Simulation summary

## elementary step cyclo[C(CHCH3)CHCHCHCH]* + O* -> cyclo[C(CHCH2)CHCHCHCH]* + OH* on the Mo(110) surface
harmonic transition-state theory on r²SCAN+rVV10//rev-vdW-DF2 results
remark: the same calculation in rev-vdW-DF2 missed its lab check on barriers
log10 of the forward rate constant in s⁻¹ at 200 °C, per site at unit coverages: 1.8
log10 of the forward rate constant in s⁻¹ at 300 °C, per site at unit coverages: 3.7
log10 of the forward rate constant in s⁻¹ at 400 °C, per site at unit coverages: 5.1
log10 of the site-normalized backward rate constant in s⁻¹ at unit coverages, 300 °C: 6.7

## scission of surface-bound CH2CH(C)C(CCH)CHC into surface-bound CH2CHC(CCH)CHC and a carbon adatom on Ru(10-15)
harmonic transition-state theory on optB88-vdW//rev-vdW-DF2 results
remark: the same calculation in rev-vdW-DF2 missed its lab check on barriers
log10 of the forward rate coefficient in s⁻¹ at 200 °C: 8.7
log10 of the forward rate coefficient in s⁻¹ at 300 °C: 9.5
log10 of the forward rate coefficient in s⁻¹ at 400 °C: 10.2
log10 of the site-normalized backward rate constant in s⁻¹ at unit coverages, 300 °C: 0.1

## HCHO* dissociation to CH2* + O* at the (111) surface of rhodium
harmonic transition-state theory on r²SCAN+rVV10//rev-vdW-DF2 results
remark: the same calculation in rev-vdW-DF2 missed its lab check on barriers; the slab's lower magnetic state isn't used
log10 of the forward rate coefficient in s⁻¹ at 200 °C: 1.7
log10 of the forward rate coefficient in s⁻¹ at 300 °C: 3.7
log10 of the forward rate coefficient in s⁻¹ at 400 °C: 5.2
log10 of the site-normalized backward rate constant in s⁻¹ at unit coverages, 300 °C: -1.1
base-10 logarithm of the reactive sticking coefficient at 300 °C: -1.9

## elementary step MoOI3* → MoOI2* + I* on Si-terminated MoSi2(10-11) (hexagonal phase)
harmonic transition-state theory on RPBE//rev-vdW-DF2 results
remark: the surface itself rearranges
log10 of the forward rate coefficient in s⁻¹ at 200 °C: 12.4
log10 of the forward rate coefficient in s⁻¹ at 300 °C: 12.4
log10 of the forward rate coefficient in s⁻¹ at 400 °C: 12.4
log10 of the site-normalized backward rate constant in s⁻¹ at unit coverages, 300 °C: 4.9

## CH3C(O)CC(CH2)O* dissociation to CH3C(O)CC(CH)O* + H* at the (211) surface of iridium
harmonic transition-state theory on r²SCAN+rVV10//rev-vdW-DF2 results
remark: the same calculation in rev-vdW-DF2 missed its lab check on barriers
log10 of the forward rate coefficient in s⁻¹ at 200 °C: 8.4
log10 of the forward rate coefficient in s⁻¹ at 300 °C: 9.2
log10 of the forward rate coefficient in s⁻¹ at 400 °C: 9.7
log10 of the site-normalized backward rate constant in s⁻¹ at unit coverages, 300 °C: 4.2